Computed values

Sr-Y-In compound SrY4In5 [P4/mmm], (110) surface, 10.6 Å slab by WC => work function φ 3.03 eV
Ca8Bi5S [I-4] by r2SCAN meta-GGA => a-axis length 9.445 Å, cell parameter along the c axis 9.693 Å
Y-Cu-Au compound Y3Cu2Au [P4/mmm] by r2SCAN meta-GGA => volume 21.6 Å3/atom
ScInS3 (scandium indium sulfide) [Cc], P_S center (next to 2 In and 1 Sc), on 1 of 18 sublattice sites by GAM (remark: doubtful: it includes the strain energy of another functional's geometry) => energy of substitution 2.39 eV
Yb-Ni-Al compound YbNiAl [P-62m], (10-10) surface, 5.7 Å slab by DFT (PBEsol) => work function φ 3.01 eV
Sr3MnN3 (strontium manganese nitride) [P63/m], (0001) surface, 7.8 Å slab by vdW-DF => net spin moment 0.10 Bohr magnetons per atom
Cs-Na-Bi compound CsNa2Bi [Pmmn], neutral V_Na center, 32-atom supercell by DFT (PBEsol) => D(E) averaged from about 0.4 eV below to about 0.4 eV above EF 0.735 states/eV per atom
Ca-Hg compound CaHg2 [P6/mmm], (11-20) surface, 7.3 Å slab by BLYP => surface formation energy 0.72 J m-2
In5Ga2Sb7 (indium gallium antimonide) [F222], Sn_In center (site 3 of 3), on 1 of 15 sublattice sites by SevenNet-0 (machine-learned potential) => energy of substitution 0.05 eV
Sc4GeCBi [P21/m], Au_Bi center, on 1 of 4 sublattice sites by r2SCAN+SOC => D(E) averaged from about 0.4 eV below to about 0.4 eV above EF 0.381 states/eV per atom
Ta2TiPt2Se10 (tantalum titanium platinum selenide) [P1], neutral Se_i center, 30-atom supercell, elemental reference states by OFR2 (remark: doubtful: it includes the strain energy of another functional's geometry) => ΔEf 1.67 eV
Ni-Cu compound NiCu5 [Amm2] by DFT (PBEsol) => D(E) averaged from about 0.2 eV below to about 0.2 eV above EF 0.459 states/eV per atom